First-principles data

LDA predicts that the (100) surface of ZnSiO3 in C2/m, no. 12 (11.8 Å slab) has an E_vac − E_VBM of 6.8 eV.